Simulation summary

Q: What does HISS give for orthorhombic CsRbTlSb(100) surface [Imm2, No. 44] (6.9 Å film) (remark: doubtful: it includes the strain energy of another functional's geometry)?
A: The surface energy σ is 0.28 J m-2.

Task: estimate the rev-vdW-DF2 result for the (010) surface of Al5As2Sb3 [Cm] (4.2 Å film) (remark: doubtful: it includes the strain energy of another functional's geometry).
Answer: surface energy σ 0.61 J m-2

Task: estimate the PBEsol result for cubic MoAl(110) surface [Fd-3m, No. 227] (4.4 Å film).
Answer: surface energy σ 2.29 J m-2

Task: estimate the PBEsol result for tetragonal Ru2IrSi3(101) surface [P4/mmm, No. 123] (11.2 Å film).
Answer: surface energy σ 2.03 J m-2

Q: What does HSE06 give for the (110) surface of NbWO4 [I41md] (4.9 Å film) (remark: doubtful: it includes the strain energy of another functional's geometry)?
A: The surface energy σ is 1.34 J m-2.

Q: What does r²SCAN give for the (100) surface of HgZnTe2 [Pmn21] (8.9 Å film)?
A: The surface energy σ is 0.20 J m-2.

Q: What does HSE06 give for the (110) surface of ZrPdNiSn [F-43m] (9.1 Å film) (remark: doubtful: it includes the strain energy of another functional's geometry)?
A: The surface energy σ is 1.54 J m-2.

Q: What does r²SCAN give for orthorhombic Mn5Ga6(001) surface [Immm, No. 71] (5.9 Å film)?
A: The surface energy σ is 1.08 J m-2.

Q: What does PBEsol give for cubic SrLaCoH6(110) surface [F-43m, No. 216] (5.1 Å film)?
A: The surface energy σ is 0.81 J m-2.

Task: estimate the PBEsol result for the (11-20) surface of HgAs2 [P-3m1] (7.4 Å film).
Answer: surface energy σ 0.32 J m-2

Q: What does r²SCAN give for monoclinic Mg2HfO4(100) surface [C2/m, No. 12] (21.1 Å film)?
A: The surface energy σ is 0.82 J m-2.

Task: estimate the r²SCAN result for trigonal PtNi2Al3(10-10) surface [P-3m1, No. 164] (10.8 Å film).
Answer: surface energy σ 1.89 J m-2

Q: What does r²SCAN give for ε-Au3In(001) surface (10.3 Å film)?
A: The surface energy σ is 0.62 J m-2.

Q: What does HSEsol give for hexagonal YbNiAl(10-10) surface [P-62m, No. 189] (11.4 Å film) (remark: doubtful: it includes the strain energy of another functional's geometry)?
A: The surface energy σ is 1.21 J m-2.

Task: estimate the HSE06 result for hexagonal Zr4C2TeSe(11-20) surface [P-6m2, No. 187] (6.9 Å film) (remark: doubtful: it includes the strain energy of another functional's geometry).
Answer: surface energy σ 1.90 J m-2

Task: estimate the PET-OMat-S (machine-learned potential) result for rhombohedral NaSmSe2(11-20) surface [R-3m, No. 166] (8.4 Å film).
Answer: surface energy σ 0.61 J m-2

Q: What does r2SCAN+SOC give for tetragonal Sr3Au2Sn(101) surface [P4/mmm, No. 123] (14.4 Å film) (remark: doubtful: it includes the strain energy of another functional's geometry)?
A: The surface energy σ is 0.80 J m-2.

Task: estimate the r2SCAN+rVV10 result for monoclinic Y2Cr2CSi2(100) surface [C2/m, No. 12] (12.8 Å film) (remark: doubtful: it includes the strain energy of another functional's geometry).
Answer: surface energy σ 2.06 J m-2

Q: What does HSE06 give for orthorhombic BaIn2Ga(010) surface [Amm2, No. 38] (5.0 Å film) (remark: doubtful: it includes the strain energy of another functional's geometry)?
A: The surface energy σ is 0.51 J m-2.

Q: What does r2SCAN+SOC give for rhombohedral InAl4As4Sb(11-20) surface [R3m, No. 160] (6.2 Å film) (remark: doubtful: it includes the strain energy of another functional's geometry)?
A: The surface energy σ is 0.74 J m-2.

Task: estimate the HSE06 result for hexagonal YTlSeTe(11-20) surface [P-6m2, No. 187] (8.4 Å film).
Answer: surface energy σ 0.44 J m-2

Task: estimate the r2SCAN+D3(BJ)-ATM result for orthorhombic Ca2Cu2Ga(100) surface [Immm, No. 71] (4.2 Å film).
Answer: surface energy σ 1.05 J m-2

When Fe2O3 (R-3c) is measured, the mean surface energy is 1.357 J/m².
Q: What does PBEsol give for the (11-20) surface of alpha-Fe2O3 [R-3c] (9.4 Å film) (remark: doubtful: the cells may be in different spin or electronic states, so their differences needn't come from the stated change)?
A: The surface energy σ is 1.37 J m-2.

Task: estimate the r²SCAN result for monoclinic Zr2IrP(001) surface [P2_1/m, No. 11] (21.2 Å film).
Answer: surface energy σ 1.87 J m-2

Q: What does PBEsol+D3(BJ) give for the (010) surface of Bi5Sb7 [Cm] (13.2 Å film) (remark: doubtful: it includes the strain energy of another functional's geometry)?
A: The surface energy σ is 0.79 J m-2.

Task: estimate the MACE-MPA-0 (machine-learned potential) result for the (100) surface of Cd3SSeTe [Imm2] (4.4 Å film).
Answer: surface energy σ 0.19 J m-2

Task: estimate the r2SCAN+rVV10 result for monoclinic ordered Hg0.5Zn0.5Se(010) surface [Cm, No. 8] (4.1 Å film) (remark: doubtful: it includes the strain energy of another functional's geometry).
Answer: surface energy σ 0.34 J m-2

Q: What does PET-OMAD-S (machine-learned potential) give for the (100) surface of Ca4BiTe2Br [I4/mmm] (9.4 Å film)?
A: The surface energy σ is 0.33 J m-2.

Task: estimate the PET-MAD-S 1.6 (machine-learned potential) result for tetragonal HfTiCu(001) surface [P4/nmm, No. 129] (10.6 Å film).
Answer: surface energy σ 2.54 J m-2

Q: What does PET-OMAD-S (machine-learned potential) give for the (110) surface of TiTa2C2 [C2/c] (4.4 Å film)?
A: The surface energy σ is 3.61 J m-2.

Task: estimate the HSE06 result for orthorhombic Ag2TeS2Se(010) surface [Cmc2_1, No. 36] (8.4 Å film).
Answer: surface energy σ 0.03 J m-2

Q: What does optB88-vdW give for monoclinic Ca2PtAu(100) surface [P2_1/m, No. 11] (10.8 Å film) (remark: doubtful: it includes the strain energy of another functional's geometry)?
A: The surface energy σ is 0.74 J m-2.